Computed values

Within r2SCAN+rVV10, the etch step (*N)SiF3 + Cl(g) → *N• + SiClF3(g) (Cl• breaking the last Si-N back bond, from the Si side; once the site has reacted with 2 HF) on amorphous Si3N4 with 4.3 F and 4.3 NH per nm² (1.16 nm² cell, Si site starting with 1.57, 1.58 and 1.58 Å bonds to F and one 1.67 Å bond to N) (remark: one patch of a glass that a learned potential made; one site of one small amorphous model; the surface is metastable, as it has a lower form; without the halogen atom's spin-orbit coupling) is found to have a ZPVE correction to the saddle-point energy relative to isolated reactants of -0.02 eV and a ΔZPE of adsorption before reaction of 0.02 eV.